With r²SCAN on r²SCAN+rVV10 geometries, we obtain for a C atom (bonded to 3 C, and to Mo of the surface) of intact adsorbed Ru(EtCp)2 on bare Mo(110) (coverage 0.89 per nm²) (remark: partly dissociated, with a bond stretched by over 18%) a net Bader charge of the carbon atom in the ground state of -0.20 e, a Bader charge on C in the core-hole state, including the charge of the hole of -1.19 e and a core-hole-induced increase in the adsorbate's Bader electron count (overestimates CT) of 0.89.

Calculations on a C atom (in C8H13Pt; bonded to H and 2 C, and to 3 Ta of the surface) of reacted Pt(MeCp)Me3 (split into C8H13Pt (on Ta) and CH3 (on Ta)) on adsorbate-free Ta (110) facet (adsorption density 0.81 nm⁻²) with r²SCAN on r²SCAN+rVV10 geometries (remark: other products may be lower) yield a net Bader charge of the carbon atom in the ground state of -0.56 e, a Bader charge on C in the core-hole state, including the charge of the hole of -1.23 e and a core-hole-induced increase in the adsorbate's Bader electron count (overestimates CT) of 0.78.

With r²SCAN on r²SCAN+rVV10 geometries, we obtain for a C atom (in C5H7O2; bonded to H and 2 C) of reacted acetylacetone (enol) (split into C5H7O2 (on Zn) and H (on O)) on fluorinated wurtzite ZnO(10-10), with 11.9 F per nm² (coverage 0.75 per nm²) (remark: the surface is metastable, as it has a lower form; other products may be lower) a net Bader charge of the carbon atom in the ground state of 0.04 e, a Bader charge on C in the core-hole state, including the charge of the hole of -1.27 e and a core-hole-induced increase in the adsorbate's Bader electron count (overestimates CT) of 0.18.

With r²SCAN on r²SCAN+rVV10 geometries, we obtain for a C atom (in C12H10Co2O6; bonded to H, C and 2 Co) of reacted dicobalt hexacarbonyl tert-butylacetylene (rearranged) on bare monoclinic ZrO2(-111) (coverage 0.75 per nm²) (remark: other products may be lower) a net Bader charge of the carbon atom in the ground state of -0.29 e, a Bader charge on C in the core-hole state, including the charge of the hole of -1.10 e and a core-hole-induced increase in the adsorbate's Bader electron count (overestimates CT) of 0.21.